Compound  Symmetry  Method  Average energy of a set of vacancies [eV]
Ni₅Si₃  P6₃/mcm  r2SCAN meta-GGA  0.62
TiCoNi₂  Amm2  r2SCAN meta-GGA  1.92
titanium monosilicide  Cmcm  r2SCAN meta-GGA  2.16
Li₂BaBi₂  I4/mmm  r2SCAN meta-GGA  0.88